## NbW7 [R-3m], neutral Nb-on-W antisite (site 2 of 3), 32-atom cell, Nb-rich
SG4 results
remark: doubtful: it includes the strain energy of another functional's geometry
formation energy: -0.29 eV

## InAlAsSb [P3m1], neutral As-on-In antisite, 36-atom supercell, referenced to the pure elements
DFT (PBEsol) results
formation energy: 1.43 eV

## Sc4Ag2InAl [R-3m], neutral Ag-on-Sc antisite (next to 4 Ag, 3 Al, 1 In and 6 Sc), 32-atom cell, from the pure elements
DFT (PBEsol) results
formation energy: 0.77 eV

## Si$_{8}$C$_{7}$Ge [F$\bar{4}$3m], neutral Ge-on-Si antisite (3-fold site), 64-atom supercell, referenced to the pure elements
SevenNet-l3i5 (machine-learned potential) results
formation energy: 1.14 eV

## Hf$_{2}$TaNbC$_{4}$ [R$\bar{3}$m], neutral Ta-on-Nb antisite, 32-atom supercell, referenced to the pure elements
PET-OMat-S (machine-learned potential) results
formation energy: -0.32 eV

## Sc3TiN4 [Cmmm], neutral N interstitial, 32-atom cell, from the pure elements
HSE06 hybrid DFT results
remark: doubtful: it includes the strain energy of another functional's geometry
formation energy: 3.36 eV

## Ti$_{4}$Nb$_{3}$N$_{7}$ [C2/m], neutral vacancy on the Nb sublattice (site 2 of 2), 42-atom supercell, referenced to the pure elements
DFT (PBEsol) results
formation energy: 1.76 eV

## La$_{10}$Sn$_{4}$O$_{3}$ [I4/mmm], neutral vacancy on the La sublattice (site 3 of 4), 34-atom supercell, referenced to the pure elements
PET-OMat-S (machine-learned potential) results
formation energy: 2.13 eV

## In$_{3}$PAs$_{2}$ [P3m1], neutral vacancy on the In sublattice (site 3 of 6), 48-atom supercell, referenced to the pure elements
SevenNet-0+D3(BJ) (machine-learned potential) results
formation energy: 1.68 eV

## H$_{2}$Pb$_{3}$O$_{3}$I$_{2}$ [P$\bar{1}$], neutral vacancy on the H sublattice, 40-atom supercell, referenced to the pure elements
DFT-LDA results
remark: doubtful: it includes the strain energy of another functional's geometry
formation energy: 2.29 eV

## SrMg$_{4}$In$_{8}$ [C2/m], neutral interstitial Mg, 26-atom supercell, referenced to the pure elements
HSE06 hybrid DFT results
remark: doubtful: it includes the strain energy of another functional's geometry
formation energy: 0.99 eV

## SrAuF$_{4}$ [I4/mcm], neutral interstitial Au, 24-atom supercell, referenced to the pure elements
r2SCAN+SOC results
remark: doubtful: it includes the strain energy of another functional's geometry
formation energy: 1.32 eV

## YSc3Al2N6 [C2/m], neutral N vacancy (next to 1 Al, 3 Sc and 2 Y), 36-atom cell, from the pure elements
r2SCAN+SOC results
remark: doubtful: it includes the strain energy of another functional's geometry
formation energy: 3.92 eV

## Sc$_{2}$InHf$_{2}$N$_{5}$ [C2/m], neutral vacancy on the N sublattice (next to 3 Hf and 3 Sc), 30-atom supercell, referenced to the pure elements
DFT (PBEsol) results
formation energy: 4.26 eV

## Ba2Pd3Ga4Sn [C222], neutral Pd vacancy (5-fold site), 30-atom cell, from the pure elements
HSE06 hybrid DFT results
remark: doubtful: it includes the strain energy of another functional's geometry
formation energy: 1.79 eV

## Hf$_{4}$BN$_{3}$ [Pm$\bar{3}$m], neutral vacancy on the Hf sublattice (next to 6 N), 32-atom supercell, referenced to the pure elements
PET-MAD-S 1.6 (machine-learned potential) results
formation energy: 2.59 eV